Computed values

[transition-state theory on optB88-vdW//r2SCAN+rVV10] clean (100)-oriented TiN surface, bis(ethylcyclopentadienyl)ruthenium adsorbed on a full inhibitor layer of ethanethiol (bound by EtSH → C2H5S* + ½ H2; 5.0 per nm²), 1.78 nm² supercell (remark: not checked against measurements; with estimated vibrations): log10 of the rate constant of molecular desorption in s⁻¹ (150 °C) = 10.1, log10 of the rate constant of molecular desorption in s⁻¹ (250 °C) = 11.7, log10 of the rate constant of molecular desorption in s⁻¹ (350 °C) = 12.7